Calculated properties

Crystal; Symmetry; Case; Method; Remark; Result
Ni6Zn2C(111); Fm-3m; 12.5 Å thick film; PBEsol+DMFT; -; "largest screened d-shell local moment in the paramagnetic phase 0.088 μB; max. instantaneous d moment 1.006 μB; quasiparticle mass enhancement 1/Z 1.341"
Ga7P2As5; Cm; neutral vacant As site (site 5 of 5), 28-atom host supercell, chemical potentials taken from the elemental phases; LDA; doubtful: it includes the strain energy of another functional's geometry; energy of formation 3.44 eV
Y2ZnGa3; P3m1; -; r2SCAN; -; volume per atom 20.1 Å³ per atom
KSnH; P2_1/m; -; r2SCAN; -; heat of formation -0.27 eV/atom
TaWS4; Pmmn; neutral Ta-on-W antisite, 24-atom cell; MS1; -; DOS near E_F (about ±0.4 eV) 0.460 states/eV per atom
AlAsSiS; P3m1; atomically thin sheet, 3-layer; MS-PBEl; doubtful; E_vac − E_VBM 5.87 eV
Al3B5N5P3; Cm; neutral native B interstitial, 32-atom host supercell, chemical potentials taken from the elemental phases; r²SCAN+D3(BJ)-ATM; -; energy of formation 1.20 eV
RbTl3I4; Cmmm; neutral vacant I site (next to 1 Rb and 5 Tl), 32-atom host supercell, chemical potentials taken from the elemental phases; PBEsol; -; energy of formation 2.89 eV
Ta2Mn3Si(10-10); P6_3/mmc; 12.5 Å thick film; PBEsol; -; "average nearest-neighbour interatomic distance 2.466 Å; distance between the top and bottom atomic planes of the slab 11.44 Å; smallest interatomic separation 2.110 Å"
La2Pt3NiAl4; P-4m2; neutral vacant Pt site (5-fold site), 30-atom host supercell, chemical potentials taken from the elemental phases; HSE06; doubtful: it includes the strain energy of another functional's geometry; energy of formation 3.44 eV
AgSnMnTe3(001); P2_1/m; 9.3 Å thick film; HISS; doubtful: it includes the strain energy of another functional's geometry; γ_surf 0.00 J/m^2
Al3PAs2; Cmc2_1; -; PBEsol; -; "hole effective mass (harmonic mean over directions) 0.343 m0; G_H 39.75 GPa; Hill Young's modulus E_H 101.8 GPa; ν_H 0.280; Vickers hardness (empirical model) 6.002 GPa"
CaIrO3(0001); R-3; 9.7 Å thick film; HSE06; -; net magnetic moment μ 0.20 μ_B/atom
LaAs2(010); P2_1/c; 3.4 Å thick film; r2SCAN; -; "average nearest-neighbour interatomic distance 2.587 Å; distance between the top and bottom atomic planes of the slab 1.623 Å; smallest interatomic separation 2.361 Å"
ScZrTi2P2; I4mm; neutral vacant P site (next to 4 Sc, 4 Ti and 1 Zr), calculated in a cell of 30 atoms; HSE06; -; DOS near E_F (about ±0.4 eV) 0.533 states/eV per atom
BaAg3Sn; I4mm; -; mTASK; -; DOS near E_F (about ±0.2 eV) 0.345 states/eV per atom
MgZr3N4; I4/mmm; As-on-N substitution (next to 2 Mg and 4 Zr), substituted fraction x = 1/20; r²SCAN+SOC; -; DOS near E_F (about ±0.4 eV) 0.213 states/eV per atom
SrMg11Ni; C2/m; neutral Ni vacancy, 52-atom cell, from the pure elements; LDA; doubtful: it includes the strain energy of another functional's geometry; energy of formation 0.66 eV
Li4ZnN2; R-3m; neutral O interstitial defect, 28-atom host supercell, chemical potentials taken from the elemental phases; SevenNet-l3i5 (machine-learned potential); doubtful; energy of formation -0.53 eV
CaAuZn2Ge; I4mm; neutral antisite Ca on the Au sublattice, calculated in a cell of 25 atoms; HSE06; -; DOS near E_F (about ±0.4 eV) 0.270 states/eV per atom
RbCaVCl6; P312; neutral native vanadium interstitial, 27-atom host supercell, chemical potentials taken from the elemental phases; PBEsol; -; energy of formation -0.32 eV
WRu5(10-10); P-62m; 16.3 Å thick film; TM; doubtful: it includes the strain energy of another functional's geometry; γ_surf 3.89 J/m^2
Ti4TaCo3; P4/mmm; -; r2SCAN; -; computed bandgap energy 0.00 eV
β-GaTe; -; Mn-on-Te substitution, substituted fraction x = 1/16; rVV10; -; ΔE_sub 2.94 eV